Simulation summary

[optB88-vdW] CoRu2Sn (Fm-3m): magnetization M = 0.4 μ_B/atom
[DFT (PBE)] CSi (P63mc), initial symmetry P63mc, configuration 1: lattice parameter along the a axis = 3.095 Å, lattice constant c = 40.50 Å, density = 3.172 g/cm3, average nearest-neighbor distance = 1.895 Å, minimum nearest-neighbour distance for Si = 1.894 Å; vs experiment: CSi (α, P63mc): density = 3.15 g/cm³ (single crystal, whisker)
[SCAN] BGa2In3N6 (P3m1), pressure: 5 GPa: calculated minimum vertical band gap = 0.465 eV
[PET-OMat-S (machine-learned potential)] ZrCrN2 (P4/mmm): formation energy = -1.1 eV/atom
[r2SCAN+D3(BJ)] Hf2KLaO6 (I-42m), uniaxial [001] strain of +3% (remark: without LO-TO splitting): ω_max(Γ) = 800 cm⁻¹
[DFT (PBEsol)] cubic AlCs3F6 (Fm-3m), uniaxial [111] strain of +1%: strain energy per atom = 0.084 meV atom⁻¹, axial stress under uniaxial loading (tensile positive) = 0.067 GPa
[DFT (PBE)] BaAl4 (I4/mmm), +1.5% biaxial strain in the (001) plane: mean atomic volume = 24 Å^3/atom
[DFT (PBEsol)] ordered W0.75Mo0.25O3 (I4mm) (remark: doubtful): harmonic average of the effective mass of holes over crystal directions = 1.646 m_0
[DFT (PBE)] CoCuHf2 (P4/mmm), keeping the Ti2CoCu lattice: calculated bandgap = 0.0 eV
[DFT (PBE)] CoMnPr (Ima2), ε_biax = -2.4% in the (001) plane: maximum first-shell bond length around manganese = 2.561 Å, (001) out-of-plane strain = 2.974 %
[rigid-ion Morse (force field)] MgO3Zn2 (Cm), ε_biax = +1.2% in the (100) plane: mean atomic volume = 12 Å^3/atom
[DFT (PBEsol)] ordered HfGe0.5Si0.5O4 (I-4m2): elastic tensor component C33 = 467.6 GPa, elastic tensor component C44 = 95.73 GPa, Poisson's ratio (Hill) = 0.307, aggregate compressional wave velocity V_P = 6.956 km s⁻¹, v_t (polycrystal) = 3.672 km s⁻¹, Debye temperature Θ_D from the average sound velocity = 546.3 K